DFT results

compound, system, functional, mean Hf-N bond length [Å], mean Hf-C bond length [Å], shortest intermolecular C-H contact [Å], shortest intermolecular H-H contact [Å], shortest intermolecular C-C contact [Å]
solid Hf(C11H23N2)(C5Me5)(Me)2 (C11H23N2 has SMILES CCN=C([N-]C(C)(C)C)C(C)(C)C), "molecular crystal, P21/c, Z = 4 per primitive cell, hypothetical packing taken from the Zr analogue, ordered model of a disordered structure", rev-vdW-DF2, 2.256, 2.464, 2.70, 2.14, 3.57